First-principles data

compound & space group & method & result \\
\hline
La$_2$GeO$_2$S$_3$ & Pnma & r2SCAN meta-GGA & electron occupation of the 4p subshell per germanium atom 1.9; VBM-referenced center of mass of the occupied Ge 4p partial DOS -5.00 eV; electron occupation of the 2p subshell per oxygen atom 4.7; VBM-referenced center of mass of the occupied O 2p partial DOS -1.84 eV; electron occupation of the 3p subshell per sulfur atom 4.5; VBM-referenced center of mass of the occupied S 3p partial DOS -1.95 eV \\
Ag$_3$Mg$_5$Ca$_2$ & Cmc2$_1$ & r2SCAN meta-GGA & electron occupation of the 4d subshell per silver atom 9.9; DOS-weighted average of E − E$_F$ over occupied Ag 4d states -5.32 eV \\